At the r2SCAN+rVV10 level, MgCu₂SiTe₃S in Cm shows a vibrational free energy (50 K) of 32 meV/atom, a vibrational free energy (100 K) of 27 meV/atom, a vibrational free energy (200 K) of 5 meV/atom, a vibrational free energy (298 K) of -27 meV/atom, a vibrational free energy (600 K) of -167 meV/atom and a vibrational free energy (1000 K) of -412 meV/atom.

At the r²SCAN level, KHTeOF₄ in P2₁ shows a vibrational free energy (50 K) of 79 meV/atom, a vibrational free energy (100 K) of 75 meV/atom, a vibrational free energy (200 K) of 59 meV/atom, a vibrational free energy (298 K) of 35 meV/atom, a vibrational free energy (600 K) of -76 meV/atom and a vibrational free energy (1000 K) of -276 meV/atom.

At the r²SCAN level, sodium aluminum molybdenum oxide (NaAlMo₂O₈) in C2/c shows a vibrational free energy (50 K) of 74 meV/atom, a vibrational free energy (100 K) of 73 meV/atom, a vibrational free energy (200 K) of 62 meV/atom, a vibrational free energy (298 K) of 45 meV/atom, a vibrational free energy (600 K) of -42 meV/atom and a vibrational free energy (1000 K) of -212 meV/atom.

At the r²SCAN level, barium magnesium manganese sulfide (BaMgMnS₃) in Cmcm shows a vibrational free energy (50 K) of 34 meV/atom, a vibrational free energy (100 K) of 30 meV/atom, a vibrational free energy (200 K) of 12 meV/atom, a vibrational free energy (298 K) of -17 meV/atom, a vibrational free energy (600 K) of -147 meV/atom and a vibrational free energy (1000 K) of -379 meV/atom.

At the r²SCAN level, PbLi₁₀Si₂O₁₀ in C2/m shows a vibrational free energy (50 K) of 80 meV/atom, a vibrational free energy (100 K) of 79 meV/atom, a vibrational free energy (200 K) of 73 meV/atom, a vibrational free energy (298 K) of 60 meV/atom, a vibrational free energy (600 K) of -13 meV/atom and a vibrational free energy (1000 K) of -162 meV/atom.

According to r²SCAN, sodium ruthenium oxide (Na₃RuO₄) in C2/m has a vibrational free energy (50 K) of 60 meV/atom, a vibrational free energy (100 K) of 59 meV/atom, a vibrational free energy (200 K) of 50 meV/atom, a vibrational free energy (298 K) of 33 meV/atom, a vibrational free energy (600 K) of -56 meV/atom and a vibrational free energy (1000 K) of -231 meV/atom.

According to r2SCAN+U, V₂P₃O₁₂ in P1̄ has a vibrational free energy (50 K) of 94 meV/atom, a vibrational free energy (100 K) of 93 meV/atom, a vibrational free energy (200 K) of 87 meV/atom, a vibrational free energy (298 K) of 74 meV/atom, a vibrational free energy (600 K) of 5 meV/atom and a vibrational free energy (1000 K) of -137 meV/atom.

At the r2SCAN+rVV10 level, the K-Ag-Bi compound K₅AgBi₂ in R3̄m shows a vibrational free energy (50 K) of 13 meV/atom, a vibrational free energy (100 K) of 3 meV/atom, a vibrational free energy (200 K) of -33 meV/atom, a vibrational free energy (298 K) of -81 meV/atom, a vibrational free energy (600 K) of -272 meV/atom and a vibrational free energy (1000 K) of -585 meV/atom.